crystal; symmetry; theory; result
Li2HfSe3; No. 12; HSE06; calculated band gap 2.02 eV
La2RuRhP2O2; No. 115; r2SCAN; K_0 116 GPa
LiMnOsO6; No. 5; r2SCAN; electron effective mass m* 4.50 m0
Sr2InAl7; P-4m2; r2SCAN; formation enthalpy -0.27 eV atom⁻¹
Ag4GeTe4; Cmcm; r²SCAN+rVV10; "E_F-referenced center of mass of the occupied Te 5s partial DOS -11.64 eV; Te 5p orbital occupancy per atom 4.5; E_F-referenced center of mass of the occupied Te 5p partial DOS -3.05 eV"
Rh2Pt; No. 71; r2SCAN; "L* value 92; a* coordinate in CIELAB color space 0.00; CIELAB b* (+ yellow, − blue) 3; C* (CIELAB color) 3"
Sb4O2S3; No. 2; r²SCAN+rVV10; K_0 19 GPa
TlFe(CO3)2; No. 148; r²SCAN+U; "EFG tensor eigenvalue V_zz for O 12.3 ×10²¹ V/m²; electric field gradient asymmetry η at the oxygen nucleus 0.99; magnitude of C_Q(O) 7.61 MHz; highest NQR transition frequency for O 2.02 MHz"